compound, system, functional, combined contribution of all carbon atoms to the net spin magnetisation [electrons], combined contribution of all nitrogen atoms to the net spin magnetisation [electrons], combined contribution of all silicon atoms to the net spin magnetisation [electrons]
zinc-blende silicon carbide, "interstitial N, +2 charge state in 3C, total spin 1/2, near-C_2v symmetry", HSE06, 0.34, 0.50, 0.17